r²SCAN-D4/SMD//B3LYP-D4 predicts that the breaking of the B–F bond of [B(OH)F2-F]⁻(aq) by a water molecule with the aid of HF (adduct-free direct alternative to the lowest reaction path identified, at 1 M etchant with 3 more explicit waters) (remark: this method missed its lab check) has a free energy of activation ΔG_act (25 °C, max. rise from reactants or any prior minimum) of 88.1 kJ mol⁻¹.
ωB97M-V/SMD//B3LYP-D4 predicts that Si-Ge bond oxidation by H2O2 + HCl in water (SiGe, cluster model Si(GeH3)(OH)2-GeH3) (3 additional explicit water molecules, 1 M preassociated etchant, stepwise oxidation) (remark: this method missed its lab check; ωB97M-V's barriers for Ge and SiGe are far above those from measured etch rates) has a free energy of activation ΔG_act (25 °C, max. rise from reactants or any prior minimum) of 95.3 kJ mol⁻¹ and a log10 k (Eyring, per bond, k in s⁻¹, 25 °C, 1 M preassociated etchant) of -3.9.
LC-ωPBE-D3(BJ)/SMD//B3LYP-D4 gives the reaction of HF2⁻ with Ge(GeH3)(OH)2-H (a germanium cluster model) in water that breaks the Ge–H bond (3 added explicit waters, c(etchant) = 1 mol/L, along the associative path) (remark: this method missed its lab check; ωB97M-V's barriers for Ge and SiGe are far above those from measured etch rates) a free energy of activation ΔG_act (25 °C, max. rise from reactants or any prior minimum) of 122.4 kJ mol⁻¹ and a base-10 logarithm of the per-bond Eyring rate in s⁻¹ at 25 °C and an etchant concentration of 1 mol L⁻¹ of -8.6.
ωB97M-V/SMD//B3LYP-D4 gives aqueous silicon–hydrogen bond oxidation in the Si(GeH3)(OH)2–H cluster model of SiGe with H2O2 as the oxidant (explicit solvation by 3 extra H2O, etchant conc. 1 M, nonconcerted oxidation, alternate mechanism to the lowest found) (remark: this method missed its lab check; probably too high, as this functional overestimates saddles with a long O-O bond) a free energy of activation ΔG_act (25 °C, max. rise from reactants or any prior minimum) of 127.3 kJ mol⁻¹.
ωB97M-V/C-PCM//B3LYP-D4 gives the H2PO4⁻-assisted Si–O hydrolysis step in the aqueous etching of SiO2 (modeled by the Si(OH)F2-OSiH3 cluster) (3 added explicit waters, c(etchant) = 1 mol/L, along the associative path) (remark: this method missed its lab check) a free energy of activation ΔG_act (25 °C, max. rise from reactants or any prior minimum) of 36.4 kJ mol⁻¹ and a base-10 logarithm of the per-bond Eyring rate in s⁻¹ at 25 °C and an etchant concentration of 1 mol L⁻¹ of 6.4.
LC-ωPBE-D3(BJ)/SMD//B3LYP-D4 predicts that the cleavage by aqueous HF of the Si–N bond of SiF2-NH in cyclic SiF2NH(SiH2NH)2, a cluster model for silicon nitride (3 additional explicit H₂O, etchant at 1 mol L⁻¹, alternative pathway (associative) rather than the lowest found) (remark: this method missed its lab check; ωB97M-V's Si-N barriers are far below those from measured etch rates) has a free energy of activation ΔG_act (25 °C, max. rise from reactants or any prior minimum) of 58.9 kJ mol⁻¹.
DLPNO-CCSD(T)/CBS//B3LYP-D4 plus ωB97M-V/SMD solvation predicts that the aqueous cleavage of the Si-H bond of Si(OSiH3)3-H (a cluster model of silicon's native oxide) by water (associative pathway in pure water, 3 extra explicit H2O) (remark: this method missed its lab check) has a free energy of activation ΔG_act (25 °C, max. rise from reactants or any prior minimum) of 124.2 kJ mol⁻¹ and a log10 of the Eyring rate constant per bond (s⁻¹) in pure water at 25 °C of -9.0.
ωB97M-V/SMD//B3LYP-D4 gives the cleavage by aqueous OH⁻ of the Si–O bond in the PSG cluster model SiF3-OPO(OH)2 (3 additional explicit H₂O, etchant at 1 mol L⁻¹, alternative pathway (associative) rather than the lowest found) (remark: this method missed its lab check) a free energy of activation ΔG_act (25 °C, max. rise from reactants or any prior minimum) of 28.3 kJ mol⁻¹.